{"formula": "TiSnS2", "sg": "P3m1", "xc": "r2SCAN+rVV10", "spectral extent of optical hyperbolicity [eV]": 0.00, "mean imaginary part of the interband dielectric function from 800 to 2500 nm": 20}
{"formula": "K2Sc2SnSe6", "sg": "C2/m", "xc": "r2SCAN+rVV10", "effective electron mass in the a direction [m_0]": 0.42, "electron effective mass along b [m_0]": 0.47, "effective electron mass along c* [m_0]": 14}
{"formula": "NiPd2O2(SeO4)", "sg": "C2/c", "xc": "r2SCAN+U", "C44 [GPa]": 61.4, "C55 [GPa]": 75.7, "C66 [GPa]": 61.6, "C15 [GPa]": 63.3, "C25 [GPa]": -25.3, "C35 [GPa]": -9.2}
{"formula": "Ni2PtAl", "sg": "P4/mmm", "xc": "r²SCAN", "C11 [GPa]": 302, "C12 [GPa]": 184, "C13 [GPa]": 162, "C33 [GPa]": 311, "C44 [GPa]": 144, "C66 [GPa]": 137}
{"formula": "BiMgCoO5", "sg": "P2_1/c", "xc": "r2SCAN+U", "hole effective mass along the b axis [m_0]": 2.5, "hole effective mass m_h* at 4° from [001] [m_0]": 5.9, "effective mass of holes at 4° to the bc-plane normal [m_0]": 13}
{"formula": "Y3Mg3CuGa2", "sg": "P-62m", "xc": "r²SCAN", "computed band gap E_g [eV]": 0.00}
{"formula": "Rb3Mg2CdF9", "sg": "P-3m1", "xc": "r²SCAN", "mean Bader atomic volume of rubidium [Å3]": 22.2, "mean Bader atomic volume of magnesium [Å3]": 4.6, "mean Bader atomic volume of cadmium [Å3]": 13.5, "mean Bader atomic volume of fluorine [Å3]": 14.2}
{"formula": "ScPuI6", "sg": "C2/m", "xc": "r2SCAN+rVV10", "conduction-band density-of-states effective mass [m_0]": 16, "effective density of states for electrons at T = 300 K [cm^-3]": 1.7e+21, "spacing of the two lowest conduction bands in the spin channel of the CBM [eV]": 0.02, "hole DOS effective mass [m_0]": 12, "effective density of states for holes at T = 300 K [cm^-3]": 9.9e+20, "ΔE to next VB (same spin) [eV]": 0.07}
{"formula": "VCrNi6", "sg": "Pmm2", "xc": "r²SCAN", "3d orbital population per V atom (occupied states)": 3.9, "occupied V 3d band center relative to the Fermi level [eV]": -2.60, "3d orbital population per Cr atom (occupied states)": 5.1, "occupied Cr 3d band center relative to the Fermi level [eV]": -2.48, "3d orbital population per Ni atom (occupied states)": 8.8, "occupied Ni 3d band center relative to the Fermi level [eV]": -2.22}
{"formula": "C26H22N4O10Zn2", "sg": "P-1", "xc": "r2SCAN+rVV10 shifted to the HSE06 gap", "refractive index in the long-wavelength limit": 1.75, "electronic part of the relative permittivity (ε_el)": 3.06, "589 nm refractive index": 1.79, "long-wavelength Δn": 0.268, "optical birefringence at 589 nm": 0.303, "Abbe's number": 21}
{"formula": "Mg2RhIn2", "sg": "I41/amd", "xc": "r²SCAN", "bulk resistivity times mean free path along the axis where the product is largest [×10⁻¹⁶ Ω m²]": 18.5}
{"formula": "NaZr2AsTe2", "sg": "R-3m", "xc": "r2SCAN+rVV10", "optical absorption per unit volume of a small spherical particle in water between 400 and 700 nm [μm²/μm³]": 11, "optical absorption per unit volume of a small spherical particle in water between 700 and 1350 nm [μm²/μm³]": 12}
{"formula": "Cs3Ge2Cl9", "sg": "P3m1", "xc": "r2SCAN+rVV10", "5p orbital population per Cs atom (occupied states)": 6.0, "mean energy of the filled cesium 5p states measured from the valence band edge [eV]": -7.01, "4s orbital population per Ge atom (occupied states)": 1.5, "mean energy of the filled germanium 4s states measured from the valence band edge [eV]": -7.47, "4p orbital population per Ge atom (occupied states)": 1.9, "3p orbital population per Cl atom (occupied states)": 5.5}
{"formula": "TlBiP2S6", "sg": "P21", "xc": "r²SCAN", "Tl-site V_zz [×10²¹ V/m²]": -2.54, "(V_xx − V_yy)/V_zz at the Tl site": 0.87, "Bi-site V_zz [×10²¹ V/m²]": -12.6, "(V_xx − V_yy)/V_zz at the Bi site": 0.71, "Bi quadrupolar coupling constant C_Q (absolute value) [MHz]": 129, "maximum bismuth nuclear quadrupole resonance (NQR) frequency [MHz]": 20.6}
{"formula": "Ba2Pd4Ga3Ge", "sg": "P-4m2", "xc": "r²SCAN", "5p orbital population per Ba atom (occupied states)": 5.9, "occupied Ba 5p band center relative to the Fermi level [eV]": -13.32, "4d orbital population per Pd atom (occupied states)": 9.3, "occupied Pd 4d band center relative to the Fermi level [eV]": -3.20, "4s orbital population per Ga atom (occupied states)": 1.4, "occupied Ga 4s band center relative to the Fermi level [eV]": -6.19}
{"formula": "FeRh4Ge2", "sg": "R-3m", "xc": "r²SCAN", "CIELAB lightness L*": 79, "a*": 0.00, "colour coordinate b*": 4, "metric chroma C*_ab": 4}
{"formula": "BaTe3", "sg": "P-421m", "xc": "GW (G₀W₀@r2SCAN)", "computed band gap E_g [eV]": 1.66}
{"formula": "Sc4Ru3Ir", "sg": "I4/mmm", "xc": "r²SCAN", "interband contribution to ε_2 at 0.5 eV": 32, "interband contribution to ε_2 at 0.75 eV": 10, "interband contribution to ε_2 at 1 eV": 4.8, "interband contribution to ε_2 at 1.25 eV": 4.1, "interband contribution to ε_2 at 1.5 eV": 5.2, "interband contribution to ε_2 at 2 eV": 9.9}
{"formula": "Fr2LiMoI6", "sg": "Fm-3m", "xc": "r2SCAN+U+rVV10 shifted to the HSE06 gap", "refractive index in the long-wavelength limit": 2.09, "electronic part of the relative permittivity (ε_el)": 4.37, "589 nm refractive index": 2.21, "direct-transition absorption onset at α = 1 × 10⁴ cm⁻¹ [eV]": 2.93, "computed absorption threshold measured from the band-gap energy [eV]": 0.50, "direct-transition absorption onset at α = 10 × 10⁴ cm⁻¹ [eV]": 3.16}
{"formula": "IrAgZn4", "sg": "C2/m", "xc": "r²SCAN", "interband contribution to ε_2 at 0.5 eV": 37, "interband contribution to ε_2 at 0.75 eV": 42, "interband contribution to ε_2 at 1 eV": 36, "interband contribution to ε_2 at 1.25 eV": 25, "interband contribution to ε_2 at 1.5 eV": 18, "interband contribution to ε_2 at 2 eV": 12}
{"formula": "Zr2SnN", "sg": "R-3m", "xc": "r²SCAN", "bulk resistivity times mean free path along the axis where the product is largest [×10⁻¹⁶ Ω m²]": 18.8}
{"formula": "KFeNbTe3", "sg": "P21/m", "xc": "r2SCAN+rVV10", "density of states at the Fermi energy including spin-orbit interaction [per eV per atom]": 0.09}
{"formula": "ScPt5P", "sg": "P4/mmm", "xc": "r²SCAN", "density of states at the Fermi energy including spin-orbit interaction [per eV per atom]": 0.16, "SOC-corrected cohesive energy [eV/atom]": 5.60}
{"formula": "Ba3Ag4Ge4", "sg": "Immm", "xc": "r²SCAN", "d_NN(Ge–Ge) [Å]": 2.46, "shortest Ag–Ge bond length [Å]": 2.66, "shortest Ba–Ag bond length [Å]": 3.48}